DFT results

crystal; system; functional; remark; result
Ti-doped wurtzite Zn₀.₆₇Mg₀.₃₃O with Ti on 4.17% of cation sites and charge-compensating vacancies on 4.17% of cation sites; fully relaxed Zn₂₈Mg₁₆Ti₂O₄₈ supercell, one special quasi-random structure; r2SCAN+rVV10; the cell is held, and may deform if free; "mean Born effective charge of Zn, ⊥ c 2.01 e; Z*33(Zn), mean, with axis 3 along c 2.07 e; mean Born effective charge of Mg, ⊥ c 1.90 e; Z*33(Mg), mean, with axis 3 along c 2.04 e; mean Born effective charge of Ti, ⊥ c 3.66 e; Z*33(Ti), mean, with axis 3 along c 4.54 e"
wurtzite ZnS with Ca on 41.7% of the cation sites; stress-free, one quasi-random Zn28Ca20S48 cell; r2SCAN+rVV10; -; "mean Born effective charge of Zn, ⊥ c 1.97 e; Z*33(Zn), mean, with axis 3 along c 1.97 e; mean Born effective charge of Ca, ⊥ c 2.11 e; Z*33(Ca), mean, with axis 3 along c 2.43 e; mean Born effective charge of S, ⊥ c -2.02 e; Z*33(S), mean, with axis 3 along c -2.16 e"
wurtzite ZnO with Zr on 4.17% of the cation sites and compensating vacancies on 4.17% of the cation sites; stress-free, one quasi-random Zn44Zr2O48 cell; r2SCAN+rVV10; -; "mean Born effective charge of Zn, ⊥ c 2.08 e; Z*33(Zn), mean, with axis 3 along c 2.13 e; mean Born effective charge of Zr, ⊥ c 4.13 e; Z*33(Zr), mean, with axis 3 along c 4.62 e; mean Born effective charge of O, ⊥ c -2.08 e; Z*33(O), mean, with axis 3 along c -2.15 e"